First-principles data

GGA-PBEsol predicts that Ti<sub>2</sub>PtAl<sub>3</sub> (Cmmm, No. 65) has a bulk modulus of 145 GPa. PET-MAD-S 1.6 (machine-learned potential) gives Sr<sub>2</sub>Ag<sub>2</sub>ZrS<sub>5</sub> (C2/m, No. 12) a bulk modulus of 65 GPa. GGA-PBEsol gives OsRuFe2P4 (Pm) a bulk modulus of 239 GPa. MACE-MPA-0 (machine-learned potential) gives BaCaSnAsP (Cmc2<sub>1</sub>, No. 36) a bulk modulus of 35 GPa.